Calculated properties

Calculations on BiZr5 (R32) with r2SCAN meta-GGA yield an E_form of -0.1 eV atom⁻¹.
Calculations on SiS2 (P42/mnm) with r2SCAN meta-GGA yield an E_form of -0.4 eV atom⁻¹. In experiments on SiS2 (Ibam), the formation enthalpy is -250.6 kJ/mol (298 K).
Calculations on CdInSSb (R3m) with r2SCAN+rVV10 yield an E_form of -0.4 eV atom⁻¹.
Calculations on ordered Zr4.5Ti0.5In (P4/mmm) with r2SCAN meta-GGA yield an E_form of -0.2 eV atom⁻¹.
Calculations on C2VW2 (R-3m) with r2SCAN meta-GGA yield an E_form of -0.2 eV atom⁻¹.
With r2SCAN meta-GGA, we obtain for O4SnV (C2/m) an E_form of -1.7 eV atom⁻¹.
With r2SCAN meta-GGA, we obtain for In2O7V2 (C2/m) an E_form of -2.3 eV atom⁻¹.
Calculations on CdZr2 (I4/mmm) with r2SCAN meta-GGA yield an E_form of -0.1 eV atom⁻¹.